Simulation summary

Formula & Case & Theory & Remark & Migration barrier of the interstitial C (along [-101]) [eV] & Migration barrier of the interstitial C (along [1-21]) [eV] \\
\hline
C diffusing along the Cu(111)/TiN(111) CSL interface (N termination) & 4:3 surface unit cells, twist angle 30°, in-plane strain in TiN of -2.4% and -2.4% & RPBE & the same calculation in r2SCAN missed its lab check; an idealized interface & 0.84 & 0.84 \\